Simulation summary

HISS predicts that a Lu substitutional on Hf neighboring an O vacancy in monoclinic hafnium dioxide (on the O site with 3 Hf neighbours at a mean 2.08 Å, net spin 0 μB at charge -1 and 1 μB at charge -2) (remark: the pair isn't bound at some charges; from an extrapolated curve; such values missed their lab check) has a reorganisation energy λ for q = -2, starting at the q = -1 equilibrium geometry of 0.80 eV and a Huang–Rhys factor on the q = -2 potential energy surface, starting from the q = -1 structure of 19.

transition-state theory on HSE06-D3(BJ)//r2SCAN+rVV10 with a CCSD(T) cluster correction predicts that the reaction O-BMe2* + NH3 → O-BMe(NH2)* + CH4 (co-reactant's ligand exchange; following O-H* + BMe3 → O-BMe2* + CH4; the grafted B is bonded to one O of the surface) on (101)-oriented alpha-cristobalite SiO2 with a silanol number of 4.9 OH/nm2 (all single silanols) (1.63 nm² cell) (remark: r2SCAN+rVV10 missed its lab check on barriers) has a log10(k/s⁻¹) from the adsorbed state at 300 °C of -3.9 and a log10(k/s⁻¹) from the adsorbed state at 400 °C of -1.6.